[HSE06 at r2SCAN's lattice] hexagonal GaN, Cd_Ga–Be_i complex, defect charge +1, near-Cs geometry, strictly C1: length of the shortest Be–N bond at the defect center = 1.605 Å